{"formula": "clean (10-10) surface of AlN", "case": "C atom (in C6H18HfN3; bonded to 3 H and N; C-N 1.46 Å) of the adsorbed product of the step Hf(NMe2)4 → Hf(NMe2)3* + NMe2*, adsorbate coverage of 1.08 per nm²", "xc": "HSE06 ΔSCF on r2SCAN+rVV10 geometries", "remark": "not checked against measurements; the product may have lower forms", "C 1s binding energy minus that of C bonded to 3 H and one N in Hf(NMe2)4 gas [eV]": -0.69}
{"formula": "otherwise H-covered Ge(001)-2×1", "case": "reaction SiH2Cl2(g) → SiH2Cl* + Cl* (dissociative adsorption) at the two atoms of one dimer (bare Ge and bare Ge), 2.56 nm² cell", "xc": "HSE06-D3(BJ)//r2SCAN+rVV10 with a ωB97M-V cluster correction", "remark": "r2SCAN+rVV10 missed its lab check on barriers", "activation energy from the adsorbed state [eV]": 0.50, "apparent activation energy (TS relative to the separated reactants) [eV]": -0.06, "activation energy for the back reaction [eV]": 1.63, "overall kinetic barrier (largest cumulative energy climb between any state and a later one) [eV]": 0.50}
{"formula": "gaseous CuCl(NH2)", "case": "name: amidochlorocopper", "xc": "r2SCAN-D4//ωB97X-D3(BJ)", "remark": "not checked against measurements; the double hybrid and the other functionals disagree", "ionization energy (adiabatic, cation rearranged) [eV]": 9.92, "vertical electron affinity EA_v [eV]": 2.21, "EA (adiabatic) [eV]": 2.31, "VDE (anion) [eV]": 2.72}
{"formula": "amorphous SiO2", "case": "one CH4 molecule, at one cell's bottleneck, in a ring of 8 Si and 8 O atoms, centred 2.02 Å from the nearest atom of the undisturbed glass, closest contact H to O 2.14 Å", "xc": "r2SCAN+rVV10", "remark": "not checked against measurements; a learned potential made the glass", "permeation barrier (highest point on the lowest-barrier path through the glass, relative to the free gas) [eV]": 1.44, "diffusion activation energy ED (maximum along the most favourable pathway through the glass, measured from the most stable site) [eV]": 1.78, "ZPE correction to the permeation barrier [eV]": 0.13}
{"formula": "gas-phase dissociation Ga(NEt2) → Ga + NEt2", "xc": "r2SCAN-D4//ωB97X-D3(BJ)", "remark": "not checked against measurements", "bond dissociation energy (BDE) at 0 K [eV]": 2.97}
{"formula": "adsorbate-free β-Si3N4(0001) surface", "case": "band of the C-C stretch of CH3 bonded to C (mixed with the rock of CH3 bonded to C; the lower in wavenumber of 2 such; one mode per cell) at the reacting site after the step Hf(NEtMe)4 → Hf(NEtMe)3* + NEtMe*, cell covering 1.5 square nanometres", "xc": "rev-vdW-DF2", "remark": "not checked against measurements; the product may have lower forms", "IIR per cell (E ⊥ surface) [km/mol]": 9.2}
{"formula": "a-In2O3", "case": "O atom (bonded to 3 In; 3.70 Å from the defect) at interstitial H (charge -1; as H on metal; nearest metals In at 1.8 Å, In at 2.0 Å, In at 3.1 Å, In at 3.4 Å and In at 3.4 Å)", "xc": "r2SCAN", "remark": "such values missed their lab check; a learned potential made the glass; usually not the lowest form at this charge; includes a lasting rearrangement of the glass", "¹⁷O quadrupolar coupling constant C_Q [MHz]": 3.93, "asymmetry parameter η of the electric field gradient tensor": 0.71}
{"formula": "transition state of the gas-phase protolysis Pt(MeCp)(CH3)3 + HCOOH → Pt(HCOO)(MeCp)(CH3)2 + CH4", "case": "step 1 of the 2-step path with 2S+1 = 1", "xc": "ωB97X-D3(BJ)", "length of the Pt–C bond that is cleaved in the reaction [Å]": 2.29, "Pt-C Mayer bond order (bond broken by the reaction)": 0.54, "length of the H–O bond that is cleaved in the reaction [Å]": 1.61, "H-O Mayer bond order (bond broken by the reaction)": 0.16, "r_Pt–O (bond formed during the reaction) [Å]": 3.21, "Mayer bond order for the platinum–oxygen bond established in the course of the reaction": 0.10}
{"formula": "amorphous In-Zn oxide (In:Zn = 5:1)", "case": "O atom (bonded to 4 In; 3.67 Å from the defect) at interstitial H (charge -1; as a hydroxyl; nearest metals In at 2.5 Å, In at 2.6 Å, In at 2.6 Å, In at 2.7 Å and In at 3.0 Å)", "xc": "HSE06 on r2SCAN geometries", "remark": "such values missed their lab check; a learned potential made the glass; it may ionize in a larger cell; metals trap two of the electrons, and in HSE06 such forms are almost never as stable as charge +1; includes a lasting rearrangement of the glass", "¹⁷O quadrupolar coupling constant C_Q [MHz]": -2.21}
{"formula": "the reaction TiI4* + AlH2* → AlH2I* + TiI3* on Al-terminated Al3Ti(110)", "xc": "r2SCAN+rVV10//rev-vdW-DF2", "remark": "the same calculation in rev-vdW-DF2 missed its lab check; may include the slab's own magnetism", "ETS − EIS, with the reactants adsorbed separately as the initial state [eV]": 0.25}
{"formula": "wurtzite GaN", "sg": "P63mc", "case": "P on N's site next to interstitial H, charge 0, spin 1/2, about Cs symmetry, nucleus: Ga with 4 N at 1.95 to 1.97 Å and 1 H at 2.22 Å, 2.22 Å from the atom with the most spin, mean of 2 alike", "xc": "PBEsol on HSE06 geometries", "remark": "this charge is never the stable one", "⁶⁹Ga quadrupolar coupling constant CQ [MHz]": 4.24, "local spin population from Voronoi analysis [electrons]": 0.011}
{"formula": "reaction ScH2(OH)(g) + e⁻ → ScH(OH)⁻(g) + H(g)", "xc": "B2GP-PLYP-D3(BJ)//ωB97X-D3(BJ)", "remark": "not checked against measurements", "thermochemical threshold Eth(0 K) [eV]": 2.39}
{"formula": "a-Ga2O3", "case": "O atom (bonded to 3 Ga; 2.53 Å from the defect) at an O vacancy holding one H (charge +1; as H on metal; the missing O was bonded to 3 Ga; nearest metals Ga at 1.8 Å, Ga at 1.9 Å, Ga at 2.4 Å, Ga at 3.3 Å and Ga at 3.6 Å)", "xc": "r2SCAN", "remark": "such values missed their lab check; a learned potential made the glass", "¹⁷O quadrupolar coupling constant C_Q [MHz]": 6.50, "asymmetry parameter η of the electric field gradient tensor": 0.28}
{"formula": "gas-phase reaction SbH2(SMe) → SbH2 + SMe", "xc": "PBE0-D3(BJ)", "remark": "not checked against measurements", "bond strength as the dissociation enthalpy at T = 298 K [kJ/mol]": 231.9, "reaction entropy ΔSr (298 K, 1 bar) [J/(mol K)]": 154}
{"formula": "free-standing (001) slab of polar orthorhombic (Pca21) HfO2 with 6 cation layers", "case": "polar c axis, 1×2 cell, 2 OH⁻ on the P+ face, 2 H⁺ on the P− face and 1 Si_Hf per 52 Å², Si in the P+ surface cation layer", "xc": "PBEsol on r2SCAN+rVV10 geometries", "remark": "the same calculation in r2SCAN+rVV10 missed its lab check", "segregation energy relative to the film center (negative = favorable) [eV per Si]": -1.336}
{"formula": "C-substituted Pca2₁ ZrO2, 3.12% of cation sites", "case": "fully relaxed, one Zr31CO64 SQS, uniform shift-across (SA) switching path through Pbcm, O passing through the cation planes", "xc": "PBEsol", "remark": "not checked against measurements", "polarization switching barrier [meV per formula unit]": 195.3, "energy of the polarization-reversed state with respect to the starting state, for a fixed dopant arrangement [meV per formula unit]": 0.0, "ferroelectric polarization Ps along c, half of the total reversal 2P_s [μC cm⁻²]": 68.8}
{"formula": "La,Gd-codoped polar orthorhombic (Pca2_1) Hf0.5Zr0.5O2 with La on 3.12% and Gd on 3.12% of the cation sites and compensating vacancies on 1.56% of the O sites", "case": "zero stress, single Hf15Zr15LaGdO63 SQS, single domain, axis 1 ∥ long axis, axis 3 ∥ P (fluorite reference)", "xc": "LDA", "remark": "not checked against measurements", "elastic constant C11 [GPa]": 391, "elastic constant C22 [GPa]": 373, "elastic constant C33 [GPa]": 365, "elastic constant C23 [GPa]": 125, "elastic constant C13 [GPa]": 128, "elastic constant C12 [GPa]": 159}
{"formula": "Sc-doped m-HfO2 (P21/c), 6.25 cat% Sc, with 1.56% compensating O vacancies", "case": "on a (111) polar-phase template at -3% epitaxial strain, in its own energetically favored orientation, one Hf30Sc2O63 quasirandom configuration", "xc": "r2SCAN+rVV10", "remark": "not checked against measurements; the monoclinic phase is strongly distorted", "mean strain-clamped static permittivity, electronic plus ionic": 19.3, "static permittivity normal to the film at fixed strain, with its long axis at about 55° to the film's normal, its twofold axis at about 55° to the film's normal and the normal within its acute angle": 18.5, "mean electronic dielectric constant": 4.55, "smallest principal component of the clamped static dielectric tensor": 15.1, "intermediate principal value of the clamped static dielectric tensor": 18.7, "largest principal low-frequency dielectric constant, clamped (fixed strain)": 24.0}
{"formula": "a single Cu adatom on bare NiSi(010), in the setting Pnma, whose b is the shortest axis", "xc": "r2SCAN+rVV10", "remark": "this method missed its lab check on metal adatoms; the thin slab distorts; the surface is metastable, as it has a lower form; one such structure, met by chance", "atomic adsorption energy with respect to the isolated atom, once incorporated into or reconstructing the surface [eV]": -4.429}
{"formula": "reaction CNH2* → NH2* + C* on Si-terminated TiSi(210) (axes b < c < a)", "xc": "harmonic transition-state theory on optB88-vdW//rev-vdW-DF2", "remark": "the same calculation in rev-vdW-DF2 missed its lab check on barriers; the surface itself rearranges", "common logarithm of the rate constant of the back reaction in s⁻¹ per site, at 300 °C and unit coverages": 0.3}
{"formula": "Ge-substituted Pca2₁ ZrO2, 9.38% of cation sites", "case": "unstressed, one Zr29Ge3O64 SQS, uniform polarization inversion, polar → tetragonal → reversed polar", "xc": "r2SCAN+rVV10", "remark": "not checked against measurements; the polar phase is strongly distorted; the reversed state isn't stable", "barrier to reach the tetragonal phase [meV per formula unit]": 2.1}
{"formula": "zinc-blende InP", "case": "Ru substituting for In, q = +1", "xc": "HSE06", "remark": "from a small supercell, whose images affect the defect strongly", "interatomic separation r(Ru-P) for the 4 P atoms closest to Ru [Å]": 2.29, "stretching force constant between ruthenium and each of its 4 nearest phosphorus atoms [eV/Å²]": 8.4}
{"formula": "an adlayer of acac on Ru(10-11)", "case": "1.59 nm² cell, acac: acetylacetonate", "xc": "r2SCAN+rVV10//rev-vdW-DF2", "remark": "not checked against measurements", "adlayer energy of formation normalized per adsorbate, 0.6 adsorbates per nm², reference gases CH4, H2O and H2 [eV]": 3.19, "adlayer energy of formation normalized per adsorbate, 1.3 adsorbates per nm², reference gases CH4, H2O and H2 [eV]": 3.22, "adlayer energy of formation normalized per adsorbate, 1.9 adsorbates per nm², reference gases CH4, H2O and H2 [eV]": 3.24, "adlayer energy of formation normalized per adsorbate, 2.5 adsorbates per nm², reference gases CH4, H2O and H2 [eV]": 3.60, "adlayer energy of formation normalized per adsorbate, 3.2 adsorbates per nm², reference gases CH4, H2O and H2 [eV]": 3.96, "adlayer energy of formation normalized per adsorbate, 3.8 adsorbates per nm², reference gases CH4, H2O and H2 [eV]": 4.39}
{"formula": "P on the Al site at the Σ3 (111)[1-10] symmetric tilt grain boundary of CsCl-type NiAl", "case": "solute coverage of 1.76 nm⁻²", "xc": "r2SCAN + Landauer transport", "remark": "this method missed its lab check on pure metals' clean boundaries; may not be converged", "additional specific resistance due to the solute [fΩ m²]": 0.092, "specific resistance (resistance × area) [fΩ m²]": 0.791, "mean probability of electron backscattering at the interface [%]": 46.1, "Landauer conductance divided by cross-sectional area [×10¹⁵ S/m²]": 0.5826}
{"formula": "the reaction RuF3* → RuF2* + F* on Ru/Si-terminated CsCl-type RuSi(110)", "xc": "optB88-vdW//rev-vdW-DF2", "remark": "this method puts whole depositions too far uphill", "reaction energy for separately adsorbed reactants and products [eV]": -0.52}
{"formula": "process e⁻ + SiF(NH2) → SiF + NH2⁻ (dissociative attachment, gas phase)", "xc": "CCSD(T)//ωB97X-D3(BJ)", "remark": "not checked against measurements", "thermochemical threshold Eth(0 K) [eV]": 3.90}
{"formula": "Langmuir–Hinshelwood step IrCl* + H* → Ir* + HCl* on the Al/Ir-terminated (110) face of IrAl", "xc": "rev-vdW-DF2", "remark": "this method missed its lab check", "ETS − EIS, with the reactants adsorbed separately as the initial state [eV]": 2.03}
{"formula": "W + Tl system (two neutral atoms in free space)", "case": "vs. Ecm, classical scattering on the repulsive part of V(r), lowest state found", "xc": "scalar-relativistic Hartree-Fock", "remark": "not checked against measurements", "cross section for momentum transfer at an energy of 100 eV [Å²]": 6.05, "cross section for momentum transfer at an energy of 300 eV [Å²]": 3.88, "cross section for momentum transfer at an energy of 1000 eV [Å²]": 2.28, "cross section for momentum transfer at an energy of 3000 eV [Å²]": 1.33}
{"formula": "hydroxylated (-111) face of monoclinic-phase HfO2 bearing 2.3 terminal and 2.3 bridging OH groups per square nanometer", "case": "C atom (in C10H24MoN3; bonded to 3 H and N; one of 2 alike) of the adsorbed product of the step O-H* + Mo(NtBu)2(NMe2)2 → O-Mo(NtBu)2(NMe2)* + HNMe2, adsorbate coverage of 0.76 per nm²", "xc": "PBEsol ΔSCF on r2SCAN+rVV10 geometries", "remark": "its lab check passed, but had no case like this; the product may have lower forms", "C 1s XPS binding energy referred to the vacuum level of the surface before adsorption and calibrated to a single measured peak [eV]": 289.93}
{"formula": "In-Zn-O in the amorphous phase (In:Zn at. ratio 1:3)", "case": "O atom (bonded to 2 In and 2 Zn; 3.27 Å from the defect) at an O vacancy holding one H (charge -1; as H on metal; the missing O was bonded to 1 In and 3 Zn; nearest metals In at 1.4 Å, Zn at 1.8 Å, Zn at 2.1 Å, Zn at 2.7 Å and Zn at 3.3 Å)", "xc": "HSE06 on r2SCAN geometries", "remark": "such values missed their lab check; a learned potential made the glass; it may ionize in a larger cell; metals trap two of the electrons, and in HSE06 such forms are almost never as stable as charge +1", "¹⁷O quadrupolar coupling constant C_Q [MHz]": 2.79}
{"formula": "4H-SiC", "sg": "P6_3mc, No. 186", "case": "pair made of a C-on-Si antisite and P substituting for Si, 4H polytype, charge +1, C1 symmetry, local vibrational mode: the 2nd highest of 7, mostly of atoms other than the defect's C and P, in a phonon gap", "xc": "PBEsol at r2SCAN's lattice", "remark": "its lab check passed, but had no case like this", "vibrational frequency in the harmonic approximation [cm-1]": 707}
{"formula": "tetragonal (P42/nmc) Hf0.25Zr0.75O2 with uncompensated vacancies on 6.25% of the O sites", "case": "stress-free, one quasi-random Zr24Hf8O60 cell", "xc": "r2SCAN+rVV10", "remark": "not checked against measurements", "mean electronic dielectric constant": 5.98}